Computed values

1. lanthanum bismuthide in Fm3̄m, electron transport: r2SCAN + spin-orbit coupling (remark: The undoped crystal's own electrons and holes change the coefficient by 10 μV/K or more up to 10²⁰ per cm³ at 300 K, up to 10²¹ at 600 K and up to 10²¹ at 900 K, and the second set's often at heavier doping and lower temperature too. Those values hang on the overlap, and on giving electrons and holes the same relaxation time. r2SCAN can close a real gap. HSE06 gives these bands no gap) S (900 K, doping 1e+18 cm⁻³) -17 μV/K, S (900 K, doping 1e+19 cm⁻³) -17 μV/K, S (900 K, doping 1e+20 cm⁻³) -23 μV/K, S (900 K, doping 1e+21 cm⁻³) -47 μV/K
2. holmium bismuthide in Fm3̄m, holes in the valence band: r2SCAN + spin-orbit coupling (remark: The undoped crystal's own electrons and holes change the coefficient by 10 μV/K or more up to 10²¹ per cm³ at 300 K, up to 10²¹ at 600 K and up to 10²¹ at 900 K, and the second set's often at heavier doping and lower temperature too. Those values, of which some even have their sign reversed, hang on the overlap, and on giving electrons and holes the same relaxation time. r2SCAN can close a real gap. In the DFT code and without spin-orbit coupling, HSE06 gives these bands no gap) S (900 K, doping 1e+18 cm⁻³) -17 μV/K, S (900 K, doping 1e+19 cm⁻³) -17 μV/K, S (900 K, doping 1e+20 cm⁻³) -16 μV/K, S (900 K, doping 1e+21 cm⁻³) 1 μV/K
3. PZT 75/25 in Cm, holes in the valence band: HSE06 + spin-orbit coupling S (900 K, doping 1e+18 cm⁻³) 715 μV/K, S (900 K, doping 1e+19 cm⁻³) 517 μV/K, S (900 K, doping 1e+20 cm⁻³) 322 μV/K, S (900 K, doping 1e+21 cm⁻³) 144 μV/K
4. BSe₃Tl₃ in P2₁/m, electron transport: HSE06 + spin-orbit coupling S (900 K, doping 1e+18 cm⁻³) -615 μV/K, S (900 K, doping 1e+19 cm⁻³) -429 μV/K, S (900 K, doping 1e+20 cm⁻³) -238 μV/K, S (900 K, doping 1e+21 cm⁻³) -81 μV/K
5. In₂STe₂ in Imm2, electron transport: HSE06 + spin-orbit coupling S (900 K, doping 1e+18 cm⁻³) -500 μV/K, S (900 K, doping 1e+19 cm⁻³) -318 μV/K, S (900 K, doping 1e+20 cm⁻³) -201 μV/K
6. BCa₂N₃Sr in P4/mmm, holes in the valence band: HSE06 + spin-orbit coupling S (900 K, doping 1e+18 cm⁻³) 443 μV/K, S (900 K, doping 1e+19 cm⁻³) 483 μV/K, S (900 K, doping 1e+20 cm⁻³) 290 μV/K, S (900 K, doping 1e+21 cm⁻³) 107 μV/K
7. Sr(BF4)2 in P-3m1, electrons: r2SCAN + spin-orbit coupling S (900 K, doping 1e+18 cm⁻³) -598 μV/K, S (900 K, doping 1e+19 cm⁻³) -400 μV/K, S (900 K, doping 1e+20 cm⁻³) -211 μV/K, S (900 K, doping 1e+21 cm⁻³) -74 μV/K
8. AgInHfS4 in Imma, electrons: HSE06 + spin-orbit coupling S (900 K, doping 1e+18 cm⁻³) -530 μV/K, S (900 K, doping 1e+19 cm⁻³) -335 μV/K, S (900 K, doping 1e+20 cm⁻³) -166 μV/K, S (900 K, doping 1e+21 cm⁻³) -93 μV/K
9. orthorhombic iron disilicide, electron transport: r2SCAN + spin-orbit coupling (remark: The undoped crystal's own electrons and holes change the coefficient by 10 μV/K or more up to 10¹⁸ per cm³ at 600 K and up to 10¹⁹ at 900 K, and the second set's often at heavier doping and lower temperature too. Those values, of which some even have their sign reversed, hang on the gap, and on giving electrons and holes the same relaxation time. HSE06 gives these bands a gap of 1.60 eV) S (900 K, doping 1e+18 cm⁻³) 116 μV/K, S (900 K, doping 1e+19 cm⁻³) -525 μV/K, S (900 K, doping 1e+20 cm⁻³) -455 μV/K, S (900 K, doping 1e+21 cm⁻³) -259 μV/K
10. ordered CdTe₀.₅Se₀.₅ in P4̄m2, electron transport: HSE06 + spin-orbit coupling S (900 K, doping 1e+18 cm⁻³) -356 μV/K, S (900 K, doping 1e+19 cm⁻³) -175 μV/K
11. AgBS₂ in I4̄2d, electron transport: r2SCAN + spin-orbit coupling S (900 K, doping 1e+18 cm⁻³) -521 μV/K, S (900 K, doping 1e+19 cm⁻³) -326 μV/K, S (900 K, doping 1e+20 cm⁻³) -154 μV/K
12. half-Heusler lithium zinc arsenide, holes in the valence band: HSE06 + spin-orbit coupling S (900 K, doping 1e+18 cm⁻³) 617 μV/K, S (900 K, doping 1e+19 cm⁻³) 420 μV/K, S (900 K, doping 1e+20 cm⁻³) 236 μV/K, S (900 K, doping 1e+21 cm⁻³) 99 μV/K
13. Ag₂MgS₄Sn in I4̄, holes in the valence band: r2SCAN + spin-orbit coupling (remark: The undoped crystal's own electrons and holes change the coefficient by 10 μV/K or more up to 10¹⁸ per cm³ at 900 K, and the second set's often at heavier doping and lower temperature too. Those values hang on the gap, and on giving electrons and holes the same relaxation time. r2SCAN usually makes a gap too narrow. HSE06 gives these bands a gap of 1.94 eV) S (900 K, doping 1e+18 cm⁻³) 761 μV/K, S (900 K, doping 1e+19 cm⁻³) 576 μV/K, S (900 K, doping 1e+20 cm⁻³) 380 μV/K, S (900 K, doping 1e+21 cm⁻³) 198 μV/K
14. InSnF3 in Cm, holes: HSE06 + spin-orbit coupling S (900 K, doping 1e+18 cm⁻³) 620 μV/K, S (900 K, doping 1e+19 cm⁻³) 422 μV/K, S (900 K, doping 1e+20 cm⁻³) 231 μV/K, S (900 K, doping 1e+21 cm⁻³) 84 μV/K
15. CaMo2O7 in P21, holes: r2SCAN + spin-orbit coupling (remark: The holes are so heavy that they may hop rather than move in bands, which the calculation assumes) S (900 K, doping 1e+18 cm⁻³) 898 μV/K, S (900 K, doping 1e+19 cm⁻³) 700 μV/K, S (900 K, doping 1e+20 cm⁻³) 502 μV/K, S (900 K, doping 1e+21 cm⁻³) 304 μV/K
16. lanthanum gallium silicate in P3, electron transport: r2SCAN + spin-orbit coupling S (900 K, doping 1e+18 cm⁻³) -532 μV/K, S (900 K, doping 1e+19 cm⁻³) -335 μV/K, S (900 K, doping 1e+20 cm⁻³) -154 μV/K